reaction Ir(EtCp)(chd)* + O* → Ir(chd)* + cyclo[C(CH2CH3)(O)CHCHCHCH]* on Ir(100), chd: 1,3-cyclohexadiene / harmonic transition-state theory on RPBE//rev-vdW-DF2 (remark: an adsorbed state has a lower form, perhaps behind a barrier; DFT didn't follow the whole path) / 200 °C forward rate constant per site at unit coverages, log10(k/s⁻¹): 5.8 / 300 °C forward rate constant per site at unit coverages, log10(k/s⁻¹): 6.9 / 400 °C forward rate constant per site at unit coverages, log10(k/s⁻¹): 7.7
surface step CHCCHCCHO* + O* → CHCCHCCO* + OH* on the (100) face of rhodium / harmonic transition-state theory on RPBE//rev-vdW-DF2 / 200 °C forward rate constant per site at unit coverages, log10(k/s⁻¹): 3.9 / 300 °C forward rate constant per site at unit coverages, log10(k/s⁻¹): 5.6 / 400 °C forward rate constant per site at unit coverages, log10(k/s⁻¹): 6.8 / log10 k_b (s⁻¹ per site, unit coverages) at 300 °C: 1.5